Measurements on unstrained InAs (phase not stated) find a band gap of 0.36 eV (300 K, thermal band gap). Within DFT-LDA, indium monoarsenide [No. 225] (using the InSb cell parameters) is found to have a calculated E_gap of 0.00 eV.
Within SevenNet-0 (machine-learned potential), Au2HgSiSTe3 [Cm] is found to have a mean atomic volume of 29.2 Å³ per atom.